| crystal | space group | functional | volume [A^3/atom] |
|---|---|---|---|
| LaTe2S | Cmcm, #63 | r2SCAN+rVV10 | 28.7 |